Calculated properties

According to LAK on r2SCAN geometries, an O atom (bonded to 2 In and 2 Zn; 2.78 Å from the defect) at interstitial H (charge -1; as H on metal; nearest metals Zn at 1.7 Å, In at 2.1 Å, Zn at 2.9 Å, Ga at 3.0 Å and In at 3.2 Å) in am-InGaZnO4 (remark: such values missed their lab check; a learned potential made the glass; usually not the lowest form at this charge; includes a lasting rearrangement of the glass) has a quadrupole coupling C_Q of ¹⁷O of 2.07 MHz.